Computed values

r2SCAN predicts that B incorporated on the C sublattice (B$_\text{C}$) (site 1 of 2) in RuC$_4$O$_4$ (Ibam) (1-in-16 replacement) (remark: doubtful: the moment doesn't fit the electron count, so bands are partly filled on this k-mesh) has a total spin magnetic moment of the cell of 0.531 Bohr magnetons and a maximum site-projected spin moment of 0.011 Bohr magnetons.
r2SCAN gives Bi incorporated on the S sublattice (Bi$_\text{S}$) in Cd$_3$BeS$_4$ (P$\bar{4}$3m) (1-in-16 replacement) a total spin magnetic moment of the cell of 1 Bohr magnetons and a maximum site-projected spin moment of 0.198 Bohr magnetons.
LDA gives a neutral N interstitial in SrCaSi (P31m) (27-atom cell) (remark: doubtful) a total spin magnetic moment of the cell of 0.233 Bohr magnetons and a maximum site-projected spin moment of 0.009 Bohr magnetons.
r2SCAN gives Cr substituting for Cu in SrCuF4 (I4/mcm) (1 in 4) (remark: doubtful: the moment doesn't fit the electron count, so bands are partly filled on this k-mesh) a total spin magnetic moment of the cell of 6.879 Bohr magnetons and a maximum site-projected spin moment of 3.196 Bohr magnetons.
GAM gives Mn incorporated on the Cu sublattice (Mn$_\text{Cu}$) in InCuSiTe$_4$ (I$\bar{4}$) (1-in-5 replacement) (remark: doubtful: the moment doesn't fit the electron count, so bands are partly filled on this k-mesh) a total spin magnetic moment of the cell of 4.752 Bohr magnetons and a maximum site-projected spin moment of 4.272 Bohr magnetons.
r2SCAN+rVV10 predicts that P incorporated on the Se sublattice (P$_\text{Se}$) (site 2 of 9) in a sheet of Sn$_4$HfSSe$_9$ (1-in-18 replacement) (remark: doubtful) has a total spin magnetic moment of the cell of 0.333 Bohr magnetons and a maximum site-projected spin moment of 0.134 Bohr magnetons.
r2SCAN+rVV10 predicts that neutral antisite Co on the Se sublattice (Co$_\text{Se}$) in CoPSe (P2$_1$3) (supercell of 48 atoms) has a total spin magnetic moment of the cell of 1 Bohr magnetons and a maximum site-projected spin moment of 1.745 Bohr magnetons.
PBEsol gives P incorporated on the O sublattice (P$_\text{O}$) (4-fold site) in AlYO$_3$ (Pnma) (dopant: P, 4.17%) a total spin magnetic moment of the cell of 1 Bohr magnetons and a maximum site-projected spin moment of 0.350 Bohr magnetons.
HISS gives a neutral O interstitial (O$_\text{i}$) in Pt$_5$Co (Amm2) (supercell of 36 atoms) (remark: doubtful) a total spin magnetic moment of the cell of 22.93 Bohr magnetons.
r2SCAN+D3(BJ) predicts that Si incorporated on the As sublattice (Si$_\text{As}$) (site 2 of 2) in a sheet of As$_2$O$_3$ (1-in-8 replacement) has a total spin magnetic moment of the cell of 1 Bohr magnetons and a maximum site-projected spin moment of 0.137 Bohr magnetons.
r2SCAN+rVV10 gives W incorporated on the Nb sublattice (W$_\text{Nb}$) in CoNbGe (F$\bar{4}$3m) (1-in-8 replacement) (remark: doubtful: the moment doesn't fit the electron count, so bands are partly filled on this k-mesh) a total spin magnetic moment of the cell of 0.536 Bohr magnetons and a maximum site-projected spin moment of 0.074 Bohr magnetons.
r2SCAN+rVV10 predicts that O incorporated on the F sublattice (O$_\text{F}$) (next to 1 Hf and 1 Li) in HfCaLi$_2$F$_8$ (I$\bar{4}$) (1-in-32 replacement) has a total spin magnetic moment of the cell of 1 Bohr magnetons and a maximum site-projected spin moment of 0.823 Bohr magnetons.
r2SCAN gives Co incorporated on the Ni sublattice (Co$_\text{Ni}$) (site 1 of 2) in Ni$_3$Mg$_2$O$_8$ (C2/m) (1-in-6 replacement) a total spin magnetic moment of the cell of 1 Bohr magnetons and a maximum site-projected spin moment of 0.853 Bohr magnetons.
PBEsol gives neutral antisite Ni on the Sc sublattice (Ni$_\text{Sc}$) (next to 6 Br) in NiSc$_7$Br$_{12}$ (R$\bar{3}$) (supercell of 40 atoms) a total spin magnetic moment of the cell of 1 Bohr magnetons and a maximum site-projected spin moment of 0.998 Bohr magnetons.
r2SCAN gives Re incorporated on the Li sublattice (Re$_\text{Li}$) (3-fold site) in anticotunnite Li$_2$O (dopant: Re, 12.5%) (remark: doubtful: the moment doesn't fit the electron count, so bands are partly filled on this k-mesh) a total spin magnetic moment of the cell of 0.778 Bohr magnetons and a maximum site-projected spin moment of 0.469 Bohr magnetons.
HISS predicts that As substituting for Sn in a sheet of Ac2SnAt2 (1 in 7) (remark: doubtful: the k-mesh, or the interpolation on it, may be too coarse) has a total spin magnetic moment of the cell of 1 Bohr magnetons and a maximum site-projected spin moment of 0.046 Bohr magnetons.